| compound | theory | result |
|---|---|---|
| H_N in free-standing monolayer h-BN | dielectric-dependent range-separated hybrid r2SCAN | lowest-energy charge state for a mid-gap Fermi level 0.00 e; most positive stable charge state 2 e; q_min (stable charge states) -1 e |
| W_Se in freestanding 1L WSe2 (2H phase, biaxial strain ε = +2%) | dielectric-dependent range-separated hybrid r2SCAN | lowest-energy charge state for a mid-gap Fermi level 0.00 e; most positive stable charge state 1 e; q_min (stable charge states) -1 e |
| substrate-free 1L 2H-MoS2 with one I adatom | HSE06 | lowest-energy charge state for a mid-gap Fermi level 0.00 e; most positive stable charge state 1 e; q_min (stable charge states) -1 e |
| Si_S point defect in suspended monolayer 2H-WS2 | rev-vdW-DF2 | lowest-energy charge state for a mid-gap Fermi level -1 e |